Li4SrSb2 (lithium strontium antimonide) (space group #166) | PET-OMat-S (machine-learned potential) | elastic constant C44 17.39 GPa | Poisson's ratio (Hill average) 0.182 | longitudinal speed of sound in a polycrystal 4.114 km/s | transverse speed of sound in a polycrystal 2.564 km/s | elastic Debye temperature 294.3 K
W-Ti-Cu-Al compound W2Ti2CuAl3 (space group #99) | PET-MAD-S 1.6 (machine-learned potential) | elastic constant C44 77.76 GPa | Poisson's ratio (Hill average) 0.304
Ba-Sr-Ca-Li compound BaSrCa2Li (space group #123) | PET-OMat-S (machine-learned potential) | elastic constant C44 5.75 GPa | Poisson's ratio (Hill average) 0.275 | longitudinal speed of sound in a polycrystal 3.153 km/s | transverse speed of sound in a polycrystal 1.757 km/s | elastic Debye temperature 161.4 K
F6IRb (space group #166) | optB88-vdW | elastic constant C44 -0.58 GPa
BaCCdF2O3 (space group #176) | SevenNet-0 (machine-learned potential) | elastic constant C44 15.90 GPa | Poisson's ratio (Hill average) 0.315 | longitudinal speed of sound in a polycrystal 3.800 km/s | transverse speed of sound in a polycrystal 1.975 km/s | elastic Debye temperature 272.4 K
Mn-Co-Pb compound Mn3Co4Pb (space group #139) | PET-OMat-S (machine-learned potential) | elastic constant C44 101.7 GPa | Poisson's ratio (Hill average) 0.298 | longitudinal speed of sound in a polycrystal 5.253 km/s | transverse speed of sound in a polycrystal 2.818 km/s | elastic Debye temperature 401.1 K
Co-Pt-Mn compound Co3PtMn4 (space group #229) | DFT-PBEsol | elastic constant C44 134.8 GPa | largest spin moment on one atom 3.059 μB | Poisson's ratio (Hill average) 0.291 | longitudinal speed of sound in a polycrystal 5.853 km/s | transverse speed of sound in a polycrystal 3.177 km/s | elastic Debye temperature 460.0 K
CdGe2MgP4 (space group #82) | PET-OMAD-S (machine-learned potential) | elastic constant C44 41.17 GPa | Poisson's ratio (Hill average) 0.305 | longitudinal speed of sound in a polycrystal 5.399 km/s | transverse speed of sound in a polycrystal 2.862 km/s | elastic Debye temperature 339.8 K